Task: estimate the PBEsol result for monoclinic TaNb3P4 in C2/m.
Answer: ΔEf -0.65 eV per atom

Q: What does SevenNet-l3i5 (machine-learned potential) give for SnSi4C5 in I-4?
A: The ΔEf is -0.02 eV per atom.

Task: estimate the PET-OMat-S+D3(BJ) (machine-learned potential) result for monoclinic BiSbSe3 in Cm.
Answer: ΔEf -0.34 eV per atom

Q: What does PET-OMat-S (machine-learned potential) give for monoclinic Sr4SbNbS8 in C2/m?
A: The ΔEf is -1.35 eV per atom.

Q: What does RPBE give for monoclinic W7Ta in C2/m?
A: The ΔEf is -0.05 eV per atom.

Task: estimate the PET-OMat-S (machine-learned potential) result for monoclinic IrRuNi2Si4 in Pm.
Answer: ΔEf -0.54 eV per atom

Task: estimate the LDA result for rhombohedral BaSrTi2O6 in R3m.
Answer: ΔEf -3.52 eV per atom

Task: estimate the PET-OMat-S (machine-learned potential) result for trigonal CoNiSi in P3m1.
Answer: ΔEf -0.45 eV per atom